{"formula": "TiN(100) (clean surface)", "case": "MoCl5 adsorbed on a full inhibitor layer of diethyl sulfide (bound by Et2S → C2H5S* + C2H5*; 2.2 per nm²), less one molecule per cell,, 1.78 nm² slab cell, gas phase at 10 Pa", "xc": "transition-state theory on r²SCAN+rVV10", "remark": "not checked against measurements; its electronic state is in doubt; with estimated vibrations", "log₁₀ of the equilibrium fractional surface coverage of the undissociated molecule at 400 °C, reactions excluded": 0.0}